DFT (r2SCAN) run on orthorhombic Sn3Ag2Ca3 in Cmcm, no. 63 finished: G = 29.0 GPa, tensile modulus = 73.2 GPa, Poisson's ratio = 0.26, mass per unit volume = 5.49 g cm⁻³, K = 51.1 GPa, universal anisotropy factor AU = 0.10
DFT (r2SCAN) run on Ca3Pd6In2 in Im-3m finished: G = 30.2 GPa, tensile modulus = 79.6 GPa, Poisson's ratio = 0.32, mass per unit volume = 7.11 g cm⁻³, K = 73.5 GPa, universal anisotropy factor AU = 1.7